Hf₆SrBaO₁₂ (space group R3m) was studied in MACE-MPA-0 (machine-learned potential), where its elastic constant C44 equals 6.58 GPa, its highest zone-centre vibration of the computed cell equals 573.1 cm⁻¹, its energy of mixing from BaHf3O6 and SrHf3O6 in the R3m structure equals 8.017 meV/atom and its Poisson's ratio (Hill average) equals 0.403.
Within WC, CdZnO2 (space group P-4m2) is found to have an elastic constant C44 of 33.46 GPa, a Poisson's ratio (Hill average) of 0.414, a longitudinal speed of sound in a polycrystal of 5.027 km/s, a transverse speed of sound in a polycrystal of 1.926 km/s and an elastic Debye temperature of 270.2 K.